DFT results

DFT-PBEsol predicts that Zr substituting for Ta (site 2 of 4) in Ta4V5WC5 (space group P3m1) (8.33% Zr) has an electronic density of states near the Fermi level (within about 0.4 eV) of 0.508 states/eV per atom. hybrid DFT (HSE06) gives Hf3Zr2CN4 (space group I4mm) an electronic density of states near the Fermi level (within about 0.2 eV) of 0.240 states/eV per atom. r2SCAN+D3(BJ) predicts that orthorhombic ZrGeSeTe3 (space group Cmc21) has a hole effective mass (harmonic mean over directions) of 0.518 m₀. DFT-PBEsol gives Cs3RbCd2Sn2Te8 (space group P222) a hole effective mass (harmonic mean over directions) of 0.505 m₀ and an excess enthalpy over a mechanical mixture of I-42m Rb2CdSnTe4 and I-42m Cs2CdSnTe4 of 1.695 meV/atom. hybrid DFT (HSE06) predicts that a scandium-for-zinc substitution (ScZn) in stannite-type Cu2ZnSiTe4 (1 in 5) (remark: doubtful) has a ΔE_sub of -0.49 eV. DFT (r2SCAN) predicts that the (100) orthorhombic Hf2Zr2CN surface (space group Cmmm) (3.8 Å film) has an electronic density of states near the Fermi level (within about 0.2 eV) of 0.928 states/eV per atom. hybrid DFT (HSE06) gives a neutral vacant iridium site (VIr) in tetragonal SrMg8Ir4 (space group I4/mmm) (52-atom cell) (remark: doubtful: the cell's symmetry or starting geometry may have kept it from a lower structure) an electronic density of states near the Fermi level (within about 0.4 eV) of 0.441 states/eV per atom. DFT (LDA) gives PdAu8Zn6 (space group R-3) (remark: doubtful: it includes the strain energy of another functional's geometry) an enthalpy of formation of -0.07 eV per atom.